| compound | symmetry | system | functional | remark | result |
|---|---|---|---|---|---|
| wurtzite gallium nitride | - | (Ge_Ga–Va_N) defect complex, charge-state-specific ground-state geometry | HSE06 | the pair may not be bound; not checked against measurements | shift of the defect formation energy on -1.5% hydrostatic volume change, q = +2, Fermi level pinned at the valence band maximum 18 meV; shift of the defect formation energy on +1.5% hydrostatic volume change, q = +2, Fermi level pinned at the valence band maximum -31 meV; formation energy at -2% (001) biaxial strain relative to the unstrained crystal, charge state +2, Fermi level at the valence band maximum 101 meV; formation energy at +2% (001) biaxial strain relative to the unstrained crystal, charge state +2, Fermi level at the valence band maximum 73 meV; change in defect formation energy at -1% strain under uniaxial stress along [100] for charge state +2, most favorable orientation, Fermi level at the VBM 91 meV; change in defect formation energy at +1% strain under uniaxial stress along [100] for charge state +2, most favorable orientation, Fermi level at the VBM 36 meV |
| diamond cubic Si | Fd-3m | interstitial Si, in its lowest form at each charge | HSE06 | - | shift of the defect formation energy on -1.5% hydrostatic volume change, q = -1, Fermi level pinned at the valence band maximum 99 meV; shift of the defect formation energy on +1.5% hydrostatic volume change, q = -1, Fermi level pinned at the valence band maximum -99 meV; change in defect formation energy at -1% strain under uniaxial stress along [110] for charge state -1, most favorable orientation, Fermi level at the VBM -110 meV |
| HfO2 | Pca21 | Y on Hf's site, in its lowest form at each charge | HSE06 | not checked against measurements | shift of the defect formation energy on -1.5% hydrostatic volume change, q = -1, Fermi level pinned at the valence band maximum 153 meV; shift of the defect formation energy on +1.5% hydrostatic volume change, q = -1, Fermi level pinned at the valence band maximum -143 meV; formation energy at -2% (001) biaxial strain relative to the unstrained crystal, charge state -1, Fermi level at the valence band maximum 245 meV; formation energy at +2% (001) biaxial strain relative to the unstrained crystal, charge state -1, Fermi level at the valence band maximum -229 meV; formation energy change ΔE_form at the VBM for defect charge -1 (uniaxial stress ∥ [100], -1% strain) 16 meV; formation energy change ΔE_form at the VBM for defect charge -1 (uniaxial stress ∥ [100], +1% strain) -13 meV |
| cubic MgO (magnesium oxide) | Fm-3m | Nb_Mg center, charge-state-specific ground-state geometry | HSE06 | the supercell may bias an open shell's anisotropy; not checked against measurements | shift of the defect formation energy on -1.5% hydrostatic volume change, q = +2, Fermi level pinned at the valence band maximum 128 meV; shift of the defect formation energy on +1.5% hydrostatic volume change, q = +2, Fermi level pinned at the valence band maximum -122 meV; change in defect formation energy at -2% biaxial strain in the (001) plane, most favorable orientation, charge state +2, Fermi level at the VBM 323 meV; change in defect formation energy at +2% biaxial strain in the (001) plane, most favorable orientation, charge state +2, Fermi level at the VBM -202 meV; change in defect formation energy at -1% strain under uniaxial stress along [110] for charge state +2, most favorable orientation, Fermi level at the VBM 115 meV; change in defect formation energy at +1% strain under uniaxial stress along [110] for charge state +2, most favorable orientation, Fermi level at the VBM 27 meV |
| 3C-silicon carbide | F-43m | Co_Si center, charge-state-specific ground-state geometry | HSE06 | the spin is unsure; not checked against measurements | shift of the defect formation energy on -1.5% hydrostatic volume change, q = -1, Fermi level pinned at the valence band maximum 82 meV; shift of the defect formation energy on +1.5% hydrostatic volume change, q = -1, Fermi level pinned at the valence band maximum -82 meV; change in defect formation energy at -2% biaxial strain in the (001) plane, most favorable orientation, charge state -1, Fermi level at the VBM -10 meV; change in defect formation energy at +2% biaxial strain in the (001) plane, most favorable orientation, charge state -1, Fermi level at the VBM -348 meV; change in defect formation energy at -1% strain under uniaxial stress along [110] for charge state -1, most favorable orientation, Fermi level at the VBM -48 meV; change in defect formation energy at +1% strain under uniaxial stress along [110] for charge state -1, most favorable orientation, Fermi level at the VBM -89 meV |
| monoclinic zirconia | - | (N_O–H_i) defect complex, charge-state-specific ground-state geometry | HSE06 | the pair may not be bound; not checked against measurements | shift of the defect formation energy on -1.5% hydrostatic volume change, q = -2, Fermi level pinned at the valence band maximum 118 meV; shift of the defect formation energy on +1.5% hydrostatic volume change, q = -2, Fermi level pinned at the valence band maximum -73 meV; formation energy at +2% (001) biaxial strain relative to the unstrained crystal, charge state -2, Fermi level at the valence band maximum -311 meV; formation energy change ΔE_form at the VBM for defect charge -2 (uniaxial stress ∥ [100], -1% strain) 131 meV; formation energy change ΔE_form at the VBM for defect charge -2 (uniaxial stress ∥ [100], +1% strain) -123 meV |
| alpha-alumina | - | Mo_i center, charge-state-specific ground-state geometry | HSE06 | the supercell may bias an open shell's anisotropy; not checked against measurements | shift of the defect formation energy on -1.5% hydrostatic volume change, q = +1, Fermi level pinned at the valence band maximum 440 meV; shift of the defect formation energy on +1.5% hydrostatic volume change, q = +1, Fermi level pinned at the valence band maximum -430 meV; formation energy at -2% (001) biaxial strain relative to the unstrained crystal, charge state +1, Fermi level at the valence band maximum 872 meV; formation energy at +2% (001) biaxial strain relative to the unstrained crystal, charge state +1, Fermi level at the valence band maximum -665 meV; change in defect formation energy at -1% strain under uniaxial stress along [100] for charge state +1, most favorable orientation, Fermi level at the VBM 141 meV; change in defect formation energy at +1% strain under uniaxial stress along [100] for charge state +1, most favorable orientation, Fermi level at the VBM -137 meV |
| β-Si3N4 | P63/m | Cd on Si's site, in its lowest form at each charge | HSE06 | the supercell may bias an open shell's anisotropy; not checked against measurements | shift of the defect formation energy on -1.5% hydrostatic volume change, q = -1, Fermi level pinned at the valence band maximum 377 meV; shift of the defect formation energy on +1.5% hydrostatic volume change, q = -1, Fermi level pinned at the valence band maximum -374 meV; formation energy at -2% (001) biaxial strain relative to the unstrained crystal, charge state -1, Fermi level at the valence band maximum 743 meV; formation energy at +2% (001) biaxial strain relative to the unstrained crystal, charge state -1, Fermi level at the valence band maximum -811 meV; change in defect formation energy at -1% strain under uniaxial stress along [100] for charge state -1, most favorable orientation, Fermi level at the VBM 21 meV; change in defect formation energy at +1% strain under uniaxial stress along [100] for charge state -1, most favorable orientation, Fermi level at the VBM -167 meV |